Simulation summary

formula, space group, system, functional, result
C₆H₈Ag₂N₄O₆S, P1̄, -, r2SCAN+rVV10, effective mass of holes at 2° to the c-axis 3.6 m_0; hole effective mass mh* at 2° from [010] 16 m_0
Cd1 Cl6 Rh1 Tl1, P312, -, r2SCAN+rVV10, mean Bader charge on thallium atoms 0.80 e; mean Bader charge on cadmium atoms 1.21 e; mean Bader charge on rhodium atoms 1.03 e; mean Bader charge on chlorine atoms -0.51 e
Hg2 O1 Rb4, C2/m, -, r²SCAN, "ħω_p (intraband, unscreened) 1.91 eV; minimum unscreened ħω_p over polarizations 0.88 eV; lowest plasmon energy 2.32 eV; energy width of the transparent range above the plasmon 0.00 eV; solar absorptance of an opaque sample 63 %; T_vis of a 10 nm film 71 %"
CaIr6Al12, R-3m, -, r²SCAN, wavelength of the reflectance dip 690 nm; R at the reflectance dip 34 %
cotunnite-type SnCl₂, -, 119Sn Mössbauer resonance, r2SCAN+rVV10, isomer shift at Sn nuclei (CaSnO₃ or SnO₂ standard) 4.12 mm/s; quadrupole splitting (QS) at the Sn site 0.72 mm/s; Sn-site Vzz -8.10 ×10²¹ V/m²; Sn quadrupolar asymmetry parameter ηQ 0.67
Fr3 O6 Rb1 Te2, P3̄m1, -, r2SCAN+rVV10, hole eff. mass (ab plane) 15 m_0; effective hole mass along the crystallographic c axis 1.4 m_0
Mn1 Sc1 Zn4, F4̄3m, -, r²SCAN, ε2^inter(3 eV) 12; ε2^inter(5 eV) 11
Cr2 Na2 Se6 U1, C2/m, -, r²SCAN, Bader volume averaged over Na sites 9.8 Å^3; Bader volume averaged over Cr sites 11.1 Å^3; Bader volume averaged over U sites 20.3 Å^3; Bader volume averaged over Se sites 33.9 Å^3
H1 Tl2 Zr6, Fm3̄m, -, r²SCAN, real dielectric function ε1(633 nm) -1.9; absorptive part ε2 of the complex permittivity for 633 nm light 20
In5 Mg2 Rh1, Cmcm, -, r²SCAN, ρλ along the worst axis 24.7 ×10⁻¹⁶ Ω m²
As4 Fe1 La2 Pt3, P4̄m2, -, r²SCAN, volume 19.5 Å^3/atom
Ga1 In1 Mg5, C2/c, -, r²SCAN, mean Bader charge on magnesium atoms 1.22 e; mean Bader charge on indium atoms -2.99 e; mean Bader charge on gallium atoms -3.11 e